MACE-MPA-0 (machine-learned potential) predicts that K2MgCoH6 (space group P-3m1) has a formation energy of -0.3 eV/atom. N12 predicts that Zr2Hf4TaMoGe4 (space group I4mm, #107) has a formation energy of -0.5 eV/atom. r2SCAN meta-GGA predicts that Pb3Si13 (space group R3m, #160) has a formation energy of 0.3 eV/atom. SCAN+rVV10 gives Co2Sn3Pb (space group Pn-3m, #224) (remark: doubtful: it includes the strain energy of another functional's geometry) a formation energy of 0.1 eV/atom. SevenNet-0 (machine-learned potential) gives ZnIrF6 (space group R-3, #148) a formation energy of -1.7 eV/atom. PET-OMat-S (machine-learned potential) gives HfZr2Ru4Ge4 (space group Immm) a formation energy of -0.6 eV/atom. rSCAN gives Ag2SnSSe2 (space group Cmc2_1, #36) (remark: doubtful: it includes the strain energy of another functional's geometry) a formation energy of -0.3 eV/atom. MACE-MPA-0 (machine-learned potential) gives Nb5Rh (space group C2/m, #12) a formation energy of -0.2 eV/atom. DFT (PBEsol) gives BaSrO2 (space group P4/mmm, #123) a formation energy of -2.7 eV/atom. DFT-LDA predicts that C10H10Cl2CdN6O2 (space group P-1) (remark: doubtful: it includes the strain energy of another functional's geometry) has a formation energy of -0.4 eV/atom. HSE06 hybrid DFT gives PbSn5Te6 (space group C2/m, #12) (remark: doubtful: it includes the strain energy of another functional's geometry) a formation energy of -0.3 eV/atom. SCAN gives Sr3Sb2P (space group P-62m, #189) (remark: doubtful: it includes the strain energy of another functional's geometry) a formation energy of -1.1 eV/atom. r2SCAN meta-GGA predicts that Sr2Pt3CuSn4 (space group P-4m2) has a formation energy of -0.7 eV/atom. MACE-MPA-0 (machine-learned potential) predicts that LaTiAl2O6 (space group P-3m1) has a formation energy of -3.0 eV/atom. r2SCAN meta-GGA gives Y4PdCu2Zn (space group R-3m, #166) a formation energy of -0.5 eV/atom. MACE-MPA-0 (machine-learned potential) predicts that NbMoCu3Al3 (space group Pmm2, #25) has a formation energy of 0.0 eV/atom.